According to DD-RSH-CAM, Gd on a lattice site (Gd_Si) in c-silicon (remark: this method missed its lab check) has a highest stable charge q of 1 e and a lowest stable net charge of -1 e.